At the PET-OMat-S (machine-learned potential) level, a neutral missing Zn atom (site 2 of 4) in trigonal MgZn₂Se₂Te (P3m1) (supercell size: 48 atoms, reference: pure elements) shows a defect formation energy of 2.42 eV.
At the GGA-PBEsol level, a neutral missing Cu atom (10-fold site) in monoclinic Ca₂LaCu₄Ga₂ (C2/m) (supercell size: 27 atoms, reference: pure elements) shows a defect formation energy of 0.58 eV.
According to PBEsol+D3, a neutral Te interstitial in CsAlTe3 (P21/c) (40-atom cell, from the pure elements) (remark: doubtful: it includes the strain energy of another functional's geometry) has a defect formation energy of 0.36 eV.
According to MACE-MPA-0 (machine-learned potential), a neutral missing O atom (3-fold site) in rhombohedral CeC₃O₆H₃ (R3m) (supercell size: 26 atoms, reference: pure elements) has a defect formation energy of 5.05 eV.
According to GGA-PBEsol, a neutral Cu-on-Ru antisite in Ru2CuO6 (P42/mnm) (36-atom cell, from the pure elements) has a defect formation energy of 2.67 eV.
According to r²SCAN, neutral Sc on the Pd site in rhombohedral Sc₄PdNi₂Ag (R3̄m) (supercell size: 32 atoms, reference: pure elements) has a defect formation energy of 2.89 eV.
At the PET-OMAD-S (machine-learned potential) level, a neutral missing In atom (next to 2 In and 8 La) in monoclinic La₅In₃ (C2/c) (supercell of 32 atoms, under lanthanum-rich conditions) shows a defect formation energy of 0.51 eV.
At the r²SCAN level, a neutral missing Zr atom (site 1 of 2) in hexagonal ZrPdAs (P6₃/mmc) (supercell size: 36 atoms, reference: pure elements) shows a defect formation energy of 2.44 eV.
According to r2SCAN+SOC, neutral In on the Ga site (next to 4 Sb) in monoclinic In₃Ga₃AsSb₅ (Cm) (supercell size: 36 atoms, reference: pure elements) (remark: doubtful: it includes the strain energy of another functional's geometry) has a defect formation energy of -0.11 eV.
At the TM level, neutral Mo on the Ti site in tetragonal Ti₂MoBi (P4/mmm) (supercell size: 32 atoms, reference: pure elements) (remark: doubtful: it includes the strain energy of another functional's geometry) shows a defect formation energy of 1.26 eV.
According to r²SCAN, a neutral missing S atom in trigonal Cs₂CoS₂F (P3̄m1) (supercell size: 24 atoms, reference: pure elements) (remark: doubtful) has a defect formation energy of 2.01 eV.
At the PBEsol+D3 level, a neutral missing Ga atom in orthorhombic SrGa₂Se₂Te₂ (Cccm) (supercell size: 28 atoms, reference: pure elements) (remark: doubtful: it includes the strain energy of another functional's geometry) shows a defect formation energy of 3.03 eV.
According to r2SCAN+D3(BJ), neutral Sc on the Y site in orthorhombic LaYSc₂O₆ (Pmn2₁) (supercell size: 40 atoms, reference: pure elements) has a defect formation energy of 0.87 eV.
According to r²SCAN, neutral Sn on the Pt site (site 1 of 2) in trigonal TiSnPt₂Se₈ (P3m1) (supercell size: 36 atoms, reference: pure elements) (remark: doubtful: it includes the strain energy of another functional's geometry) has a defect formation energy of 0.14 eV.
According to HSE, neutral Pt on the Si site (site 1 of 3) in tetragonal Ca₂PtPd₃Si₄ (P4̄m2) (supercell size: 40 atoms, reference: pure elements) (remark: doubtful: it includes the strain energy of another functional's geometry) has a defect formation energy of -0.03 eV.
At the SOGGA11 level, a neutral B interstitial in V8Zn (I4/mmm) (27-atom cell, Zn-rich) (remark: doubtful: it includes the strain energy of another functional's geometry) shows a defect formation energy of 1.59 eV.
According to r2SCAN+D4, the neutral Cu interstitial in triclinic Ga₃PAsSb (P1) (supercell size: 24 atoms, reference: pure elements) (remark: doubtful: it includes the strain energy of another functional's geometry) has a defect formation energy of 1.85 eV.
At the GGA-PBEsol level, neutral Ta on the vanadium site (site 2 of 2) in trigonal VHfTaC₃ (P3m1) (supercell size: 48 atoms, reference: pure elements) shows a defect formation energy of -0.58 eV.
At the DFT-LDA level, a neutral missing Cl atom in monoclinic Tl₃SCl (C2/m) (supercell size: 30 atoms, reference: pure elements) (remark: doubtful: it includes the strain energy of another functional's geometry) shows a defect formation energy of 2.94 eV.
At the rVV10 level, a neutral Ti-on-Mo antisite (next to 5 S and 1 Se) in TiMoS2Se2 (Pm) (24-atom cell, from the pure elements) shows a defect formation energy of -0.73 eV.
According to optPBE-vdW, a neutral missing Zn atom (site 3 of 7) in rhombohedral Zn₇S₄Te₃ (R3m) (supercell size: 42 atoms, reference: pure elements) (remark: doubtful: it includes the strain energy of another functional's geometry) has a defect formation energy of 3.31 eV.
According to rVV10, a neutral missing Te atom in monoclinic MnTe₂S₆ (C2/m) (supercell size: 27 atoms, reference: pure elements) has a defect formation energy of 2.02 eV.
According to BEEF-vdW, a neutral Cl vacancy (3-fold site) in NaAgCl6 (P-1) (32-atom cell, from the pure elements) (remark: doubtful: it includes the strain energy of another functional's geometry) has a defect formation energy of 0.65 eV.
According to AM05, a neutral H interstitial in Rb2Pt3S4 (Fmmm) (36-atom cell, from the pure elements) (remark: doubtful: it includes the strain energy of another functional's geometry) has a defect formation energy of 1.51 eV.